First-principles data

## GaInY4O in Pm
PBEsol results
enthalpy of formation: -1.2 eV/atom

## La2NbO5 in I4/m, neutral La-on-Nb antisite, 32-atom cell, from the pure elements
N12 results
remark: doubtful: it includes the strain energy of another functional's geometry
formation enthalpy: 0.4 eV

## Ge5Si in P31m, Al replacing Si, 1 in 6
rev-vdW-DF2 results
remark: doubtful
substitutional energy: -0.1 eV

## Ag2Au in I4_1/amd, neutral Ag vacancy (next to 8 Ag and 4 Au), 24-atom cell
LDA results
density of states N(E) averaged over approximately EF ± 0.4 eV: 0.301 states/eV per atom